Calculated properties

cubic vanadium metal (Im-3m), Cl trapped at a vacancy, equilibrium vacancies, 1 bar HCl + 1 bar H2, compound formation excluded by PBEsol on rescaled r2SCAN geometries (remark: not checked against measurements; run without spin, though r2SCAN would give the crystal moments) -> log10 of the chlorine solubility (atoms per host atom) at 100 °C -26.5, log10 of the chlorine solubility (atoms per host atom) at 400 °C -16.3, log10 of the chlorine solubility (atoms per host atom) at 800 °C -11.5